First-principles data

Sr₃Pd₂O₆ (space group #15) was studied in HSE06, where its computed band gap equals 3.20 eV. Within r2SCAN shifted to the HSE06 gap, BiMgAtO₆ (space group #149) is found to have a refractive index at long wavelengths of 2.50, an electronic permittivity of 6.25, a refractive index at 589 nm of 2.39, a birefringence at long wavelengths of 0.029, a birefringence at 589 nm of 0.246 and an onset of direct absorption at 1 per μm of 1.22 eV. MoRh₄Pt₇ (space group #2) was studied in r²SCAN, where its states at the Fermi level per eV per atom of its element (Mo 4d) equals 1.11, its states at the Fermi level per eV per atom of its element (Rh 4d) equals 1.69 and its states at the Fermi level per eV per atom of its element (Pt 5d) equals 0.97. Within r2SCAN+rVV10, Sc₅MgSb₆ (space group #12) is found to have a states at Fermi level with spin-orbit coupling of 0.21 per eV per atom.